Simulation summary

ordered LaCl₁.₅Br₁.₅ (space group P-6, #174) by PET-MAD-S 1.6 (machine-learned potential) => average volume per atom 29 Å³ per atom
Re₂ZrHfSi₂ (space group P-62m, #189) by r2SCAN meta-GGA (remark: doubtful: it includes the strain energy of another functional's geometry) => formation enthalpy -0.8 eV atom⁻¹